Simulation summary

Calculations on BiSbIn2O6 [R3, rhombohedral] with r2SCAN50 (remark: doubtful) yield an excess enthalpy over a mechanical mixture of R3c BiInO3 and R3c SbInO3 of 8.909 meV/atom.